We ran rSCAN on palmierite-type Nb2Ba3O8 and found that its hole conductivity effective mass (directional harmonic mean) is 1.660 m_0.

We ran DFT (LDA) on Ge2H12B2N2 [P21/c] (remark: doubtful) and found that its hole conductivity effective mass (directional harmonic mean) is 3.035 m_0.

When Mg2PbSnSe2Te2 [P3m1] ((0001) biaxial strain, ε = -1%) is calculated with DFT-PBEsol, the hole conductivity effective mass (directional harmonic mean) is 0.536 m_0, the median optical transition energy is 3.576 eV, the strain energy is 1.452 meV atom⁻¹ and the direction-averaged in-plane stress σip (positive for tension) is -0.669 GPa.

When RuO4 (ruthenium tetraoxide) [C2/c] ((100) plane strained biaxially by -3%, remaining dimensions unchanged) is calculated with HSE06+D3(BJ) (remark: doubtful), the hole conductivity effective mass (directional harmonic mean) is 2.002 m_0.

When Ga2Al4P3Sb3 [P-4m2] is calculated with PBEsol+D3, the hole conductivity effective mass (directional harmonic mean) is 0.183 m_0.

When C3H5N3O8 [Cmc21] is calculated with HISS (remark: doubtful), the hole conductivity effective mass (directional harmonic mean) is 3.991 m_0.

We ran DFT (LDA) on Pb4GeTe5 [I4] and found that its hole conductivity effective mass (directional harmonic mean) is 0.159 m_0.

We ran rev-vdW-DF2 on AgCN (silver(I) cyanide) [R3m] and found that its hole conductivity effective mass (directional harmonic mean) is 1.496 m_0.